[r2SCAN meta-GGA] ScSF in P4/nmm: electron band mass = 0.50 m_e
[GGA-PBEsol] In₃Ga₃P₄As₂ in C222, superlattice period 2 + 2: electron band mass = 0.05 m_e
[GGA-PBEsol] Fe₄Ti₂SiGe in P4/nmm, superlattice period 2 + 2 (remark: doubtful: the gap is so narrow that the bands may be inverted): electron band mass = 0.92 m_e
[revTPSS] MgZnSbN₃ in Cm, superlattice period 1 + 1: electron band mass = 0.11 m_e
[vdW-DF-C09] MgCdZn₂Se₄ in Pmm2: electron band mass = 0.12 m_e
[SCAN] Pb₂H₂O₂ClBr in P3m1: electron band mass = 0.54 m_e
[DFT-LDA] LiCuSiS₃ in P1, superlattice period 1 + 1 (remark: doubtful): electron band mass = 0.53 m_e
[PBEsol+D3(BJ)] La₂AgAuO₄ in P2, superlattice period 2 + 2: electron band mass = 0.76 m_e
[GGA-PBEsol] Ag₂AlGaO₄ in P3̄m1, superlattice period 3 + 3: electron band mass = 0.56 m_e
[r2SCAN meta-GGA] ZnGa₂Se₂S₂ in P4̄2m, superlattice period 2 + 2: electron band mass = 0.20 m_e
[GGA-PBEsol] Yb₄Bi₂O in I4/mmm: electron band mass = 0.11 m_e
[r2SCAN meta-GGA] TiGaRuIr in R3̄m, superlattice period 2 + 2: electron band mass = 0.47 m_e